Crystal & Symmetry & Method & Spectral reflectance R(λ) at 450 nm [%] & Spectral reflectance R(λ) at 550 nm [%] & Spectral reflectance R(λ) at 633 nm [%] & Spectral reflectance R(λ) at 650 nm [%] \\
\hline
orthorhombic AlZrY2 & Imm2, #44 & r²SCAN & 58 & 54 & 53 & 53 \\
monoclinic ScBa5S6 & C2/m, #12 & r2SCAN+rVV10 & 17 & 13 & 10 & 10 \\